Simulation summary

BaSnN2 (I-42d) / rev-vdW-DF2 / cell volume per atom 19.0 Å3/atom
potassium calcium antimonide KCaSb (P4/nmm) / HSE06 / calculated direct band gap 2.306 eV / median photon energy of the optical transitions 4.112 eV
Li2Rb2TeSe (Imma) / PET-OMat-S (machine-learned potential) / cell volume per atom 30.3 Å3/atom
intermetallic Sc3ZrCu2 (P4/mmm) / AM05 / cell volume per atom 18.7 Å3/atom